## diamond-cubic Ge, substitutional vanadium, at the measured lattice, charge -1, spin 1, about Td symmetry, nucleus: Ge with 4 Ge at 2.45 Å, 8.0 Å from the atom with the most spin, mean of 12 alike
hybrid DFT (HSE06) results
remark: the isotropic part lacks core polarization
isotropic ⁷³Ge hyperfine coupling a: 0.73 MHz
axial ⁷³Ge hyperfine coupling b (A∥ = a + 2b): 0.08 MHz